DFT results

Formula, Symmetry, Functional, Remark, Enthalpy of formation [eV atom⁻¹], experiment
AlCu intermetallic, "C2/m, monoclinic", LDA, doubtful: it includes the strain energy of another functional's geometry, -0.1, "AlCu (η2, C2/m): formation enthalpy = -39.9 kJ/mol, or -0.207 eV/atom"